DFT results

r2SCAN predicts that F2 Li1 O2 Os1 (P2_1/c, no. 14) has a cohesive energy with spin-orbit coupling of 4.80 eV/atom.
r2SCAN gives lithium magnesium osmium oxide (Li3Mg2OsO6) (C2/m, no. 12) a cohesive energy with spin-orbit coupling of 4.95 eV/atom.
r2SCAN predicts that KPtF6 (potassium hexafluoroplatinate(V)) (R-3, no. 148) has a cohesive energy with spin-orbit coupling of 3.39 eV/atom.
r2SCAN+rVV10 gives platinum titanium sulfide (PtTiS4) (P2/m, no. 10) a cohesive energy with spin-orbit coupling of 4.68 eV/atom.
r2SCAN predicts that PtF3 (platinum trifluoride) (R-3, no. 148) has a cohesive energy with spin-orbit coupling of 3.28 eV/atom.
r2SCAN+rVV10 gives rubidium osmium chloride (RbOsCl6) (R-3m, no. 166) a cohesive energy with spin-orbit coupling of 3.24 eV/atom.
r2SCAN predicts that lutetium osmium oxide (LuOsO4) (P-1, no. 2) has a cohesive energy with spin-orbit coupling of 6.20 eV/atom.
r2SCAN predicts that YTiIr2 intermetallic (Fm-3m, no. 225) has a cohesive energy with spin-orbit coupling of 6.04 eV/atom.
r2SCAN+rVV10 predicts that C22H10N8PtS8 (P-1, no. 2) has a cohesive energy with spin-orbit coupling of 5.15 eV/atom.
r2SCAN+rVV10 gives KCaTaS4 (P21/m) a cohesive energy with spin-orbit coupling of 4.94 eV/atom.
r2SCAN gives rubidium sodium hafnium fluoride (RbNaHfF6) (P-31c, no. 163) a cohesive energy with spin-orbit coupling of 5.11 eV/atom.
r2SCAN predicts that LiTaOsSi (F-43m) has a cohesive energy with spin-orbit coupling of 5.90 eV/atom.
r2SCAN+rVV10 gives WNCl3 (tungsten(VI) nitride chloride) (P-1, no. 2) a cohesive energy with spin-orbit coupling of 4.29 eV/atom.
r2SCAN predicts that Li2CuPtO4 (P2/m) has a cohesive energy with spin-orbit coupling of 4.23 eV/atom.
r2SCAN+rVV10 predicts that RbOsCl2F6 (Pmmn) has a cohesive energy with spin-orbit coupling of 3.61 eV/atom.
r2SCAN predicts that K2Sc2HfS6 (C2/m) has a cohesive energy with spin-orbit coupling of 5.04 eV/atom.
r2SCAN gives rubidium platinum tungsten oxide (RbPtWO6) (Imma, no. 74) a cohesive energy with spin-orbit coupling of 5.00 eV/atom.
r2SCAN gives F1 Nb1 O7 Ta2 (Cmmm, no. 65) a cohesive energy with spin-orbit coupling of 6.91 eV/atom.
r2SCAN predicts that LiTa3O8 (Pmma) has a cohesive energy with spin-orbit coupling of 6.91 eV/atom.
r2SCAN predicts that Ir3S8 (R-3) has a cohesive energy with spin-orbit coupling of 4.31 eV/atom.
r2SCAN predicts that magnesium tantalum vanadium oxide (MgTaVO6) (P4_2nm, no. 102) has a cohesive energy with spin-orbit coupling of 6.25 eV/atom.
r2SCAN+rVV10 gives HfCl2F2 (P2/c) a cohesive energy with spin-orbit coupling of 5.18 eV/atom.
r2SCAN gives lanthanum platinum fluoride (LaPtF7) (P2_1/c, no. 14) a cohesive energy with spin-orbit coupling of 4.56 eV/atom.